DFT-r2SCAN predicts that BiZn2SbO6 (R3) has a spontaneous polarization of 36.9 μC/cm², an upper limit of the energy barrier to polarisation reversal of 2.2 meV per atom, a polar double-well depth (upper bound) of 2.2 meV per atom, an upper limit of the intrinsic coercive field of 1.3 MV/cm and an energy of the nonpolar reference structure relative to the polar phase of 2.2 meV per atom. In experiments on KNbO3 (Amm2), the spontaneous polarisation is 37 μC/cm². DFT-r2SCAN gives KNbO3 (potassium niobium oxide) (Amm2) a spontaneous polarization of 47.3 μC/cm², an upper limit of the energy barrier to polarisation reversal of 9.2 meV per atom, a polar double-well depth (upper bound) of 9.2 meV per atom, an upper limit of the intrinsic coercive field of 3.7 MV/cm and an energy of the nonpolar reference structure relative to the polar phase of 9.2 meV per atom. DFT-r2SCAN predicts that Pb3Zr2TiO9 (Cm) has a spontaneous polarization of 82.5 μC/cm², an upper limit of the energy barrier to polarisation reversal of 46.8 meV per atom, a polar double-well depth (upper bound) of 46.8 meV per atom, an upper limit of the intrinsic coercive field of 11.9 MV/cm and an energy of the nonpolar reference structure relative to the polar phase of 46.8 meV per atom. DFT-r2SCAN predicts that Li3TaO4 (Pmn21) has a spontaneous polarization of 79.0 μC/cm², an upper limit of the energy barrier to polarisation reversal of 27.9 meV per atom, a polar double-well depth (upper bound) of -25.6 meV per atom, an upper limit of the intrinsic coercive field of 9.8 MV/cm and an energy of the nonpolar reference structure relative to the polar phase of -25.6 meV per atom. DFT-r2SCAN predicts that Ge4Se3S (Pmn21) has a spontaneous polarization of 54.5 μC/cm², an upper limit of the energy barrier to polarisation reversal of 16.8 meV per atom, a polar double-well depth (upper bound) of 16.8 meV per atom, an upper limit of the intrinsic coercive field of 3.6 MV/cm and an energy of the nonpolar reference structure relative to the polar phase of 16.8 meV per atom. DFT-r2SCAN predicts that SrNbO2N (strontium niobium oxynitride) (Ima2) has a spontaneous polarization of 29.0 μC/cm², an upper limit of the energy barrier to polarisation reversal of 15.0 meV per atom, a polar double-well depth (upper bound) of 15.0 meV per atom, an upper limit of the intrinsic coercive field of 9.7 MV/cm and an energy of the nonpolar reference structure relative to the polar phase of 15.0 meV per atom. DFT-r2SCAN gives MoO3 (molybdenum(VI) oxide) (R3c) a spontaneous polarization of 101 μC/cm², an upper limit of the energy barrier to polarisation reversal of 91.5 meV per atom, a polar double-well depth (upper bound) of 91.5 meV per atom, an upper limit of the intrinsic coercive field of 17.8 MV/cm and an energy of the nonpolar reference structure relative to the polar phase of 91.5 meV per atom. r2SCAN+U predicts that CoSnO3 (cobalt metastannate) (R3c) has a spontaneous polarization of 67.7 μC/cm² and an upper limit of the energy barrier to polarisation reversal of 86.6 meV per atom.